Computed values

Ge2Si2C in Imm2, (1 0 0)-oriented surface, 5.4 Å thick film by DFT (r2SCAN) → average distance from each atom to its closest neighbor 2.079 Å, minimum interatomic distance 1.458 Å
Mg2Ir3Zn3 in Amm2, (0 1 0)-oriented surface, 5.9 Å thick film by hybrid DFT (HSE06) → theoretical band gap 0.00 eV
InGa2As2Sb in Imm2, (1 0 0)-oriented surface, 6.3 Å thick film by hybrid DFT (HSE06) → IP 5.16 eV
CoAuSn4 in P4/mmm, (1 0 1)-oriented surface, 14.8 Å thick film by hybrid DFT (HSE06) → electronic density of states near the Fermi level (within about 0.2 eV) 0.405 states/eV per atom
Ga2Al2P3Sb in P3m1 by DFT (PBEsol) → polycrystalline shear modulus in the Voigt-Reuss-Hill approximation 37.24 GPa, Young's modulus (Voigt–Reuss–Hill average) 95.64 GPa, elastic constant C11 124.8 GPa, elastic constant C12 54.90 GPa, elastic constant C13 37.66 GPa
Ge3Si in I-42d, (1 1 0)-oriented surface, film thickness: 4.0 Å, termination: H by DFT (PBEsol) → CBM depth below vacuum 2.91 eV
SrAg2SbAs in P4/nmm, (1 0 0)-oriented surface, 11.5 Å thick film by DFT (PBEsol) → γ_surf 0.68 J m-2
La2Y2Al3Ga in P-4m2 by DFT (PBEsol) → formation energy per atom -0.44 eV/atom
SnGe3O8 in C2, B substituting for Ge (site 2 of 2), substitution level 1/6 by BLYP (remark: doubtful: it includes the strain energy of another functional's geometry) → substitutional energy 0.11 eV
half-Heusler LiAlSi, Sb substituting for Si, substitution level 1/16 by PET-OMat-S (machine-learned potential) → substitutional energy 0.26 eV
MnPdPt3Zn3 in Pmmm by DFT (PBEsol) → V/N 14.0 Å³ per atom
LaCu2SnSb, thin film exposing the (110) face, ~9 Å thick ({100} of the parent tetragonal lattice) by hybrid DFT (HSE06) → electronic density of states near the Fermi level (within about 0.2 eV) 0.302 states/eV per atom